r2SCAN+rVV10 run on tetragonal AgTlSe (P4/nmm) finished: density ρ = 8.67 g/cm³, cohesive energy = 3.04 eV/atom [experiment: AgTlSe (TiNiSi type, Pnma): density = 8.93 g/cm³ (X-ray diffraction)]
r2SCAN run on MnPt (I41/amd) finished: density ρ = 14.01 g/cm³, formation energy ΔEcp relative to the most competing phases = 107 meV/atom, cohesive energy = 5.11 eV/atom, DOS at the Fermi level = 0.28 per eV per atom
r2SCAN run on LaBiMn2O6 (R32) finished: density ρ = 7.74 g/cm³, formation energy ΔEcp relative to the most competing phases = 43 meV/atom, cohesive energy = 5.29 eV/atom, DOS at the Fermi level = 0.12 per eV per atom
PBE run on orthorhombic Ni2Gd3 (Pnma) finished: density ρ = 7.96 g/cm³, formation energy ΔEcp relative to the most competing phases = 96 meV/atom, cohesive energy = 4.35 eV/atom, DOS at the Fermi level = 1.03 per eV per atom
r2SCAN run on tetragonal CoSr2Tl2O7 (P-42_1m) finished: density ρ = 6.17 g/cm³, cohesive energy = 4.26 eV/atom
r2SCAN run on cubic OsHf2Si (Fm-3m) finished: density ρ = 13.76 g/cm³, formation energy ΔEcp relative to the most competing phases = 554 meV/atom, cohesive energy = 6.66 eV/atom, DOS at the Fermi level = 1.02 per eV per atom
r2SCAN run on rhombohedral W2Na9N7 (R3) finished: density ρ = 3.64 g/cm³, formation energy ΔEcp relative to the most competing phases = 128 meV/atom, cohesive energy = 3.66 eV/atom
r2SCAN run on tetragonal ZnCu (I4_1/amd) finished: density ρ = 8.59 g/cm³, formation energy ΔEcp relative to the most competing phases = 11 meV/atom, cohesive energy = 2.78 eV/atom, DOS at the Fermi level = 0.23 per eV per atom [experiment: ZnCu (zhanghengite, Pm-3m): density = 8.32 g/cm³ (calculated from X-ray cell)]
r2SCAN run on tetragonal LiKS (P4/nmm) finished: density ρ = 2.00 g/cm³, formation energy ΔEcp relative to the most competing phases = -40 meV/atom
r2SCAN run on hexagonal ZnPtPa (P6_3/mmc) finished: density ρ = 14.34 g/cm³, formation energy ΔEcp relative to the most competing phases = 14 meV/atom, cohesive energy = 5.25 eV/atom, DOS at the Fermi level = 0.53 per eV per atom
r2SCAN+rVV10 run on Cs2Au3TlAs2 (R-3m) finished: density ρ = 8.15 g/cm³, formation energy ΔEcp relative to the most competing phases = 115 meV/atom, cohesive energy = 3.01 eV/atom
PBE run on orthorhombic NiSrO2 (Cmcm) finished: density ρ = 5.19 g/cm³, formation energy ΔEcp relative to the most competing phases = 19 meV/atom, cohesive energy = 4.94 eV/atom, DOS at the Fermi level = 0.36 per eV per atom
r2SCAN run on hexagonal PbCaSr (P-62m), spin-unpolarized finished: density ρ = 5.17 g/cm³, cohesive energy = 2.96 eV/atom
r2SCAN run on elpasolite YNaCs2Br6 (Fm-3m) finished: density ρ = 3.91 g/cm³, formation energy ΔEcp relative to the most competing phases = -14 meV/atom, cohesive energy = 3.56 eV/atom [experiment: YNaCs2Br6 (Fm-3m): density = 3.9 g/cm³ (Ce-doped)]
r2SCAN run on NaAgAs (Cmcm) finished: density ρ = 5.29 g/cm³, cohesive energy = 2.48 eV/atom, DOS at the Fermi level = 0.495 per eV per atom
PBE run on hexagonal Os3NiLu2 (P6_3/mmc) finished: density ρ = 15.97 g/cm³, formation energy ΔEcp relative to the most competing phases = 18 meV/atom, cohesive energy = 6.75 eV/atom, DOS at the Fermi level = 0.64 per eV per atom